Simulation summary

r²SCAN+U predicts that Ni₄ZnO₈ in #12 has a cell volume per atom of 10.3 Å³ per atom.

DFT (r2SCAN) gives Mn₄Li₃O₈ in #12 a cell volume per atom of 9.5 Å³ per atom.

DFT (r2SCAN) predicts that Fr5Cu4O7(O2) in P1 has a cell volume per atom of 24.0 Å³ per atom.

DFT (r2SCAN) gives BeWO4 in P3121 a cell volume per atom of 14.6 Å³ per atom.

DFT-PBE predicts that NiFeSi₄ in #166 (spin polarization neglected) has a cell volume per atom of 13.1 Å³ per atom.

DFT (r2SCAN) gives SrIn4 in I4/mmm a cell volume per atom of 29.2 Å³ per atom.

DFT-PBE predicts that Eu₂O₂Br in #12 has a cell volume per atom of 21.2 Å³ per atom.

r²SCAN+U predicts that Cr₂Li₃O₅ in #1 has a cell volume per atom of 8.4 Å³ per atom.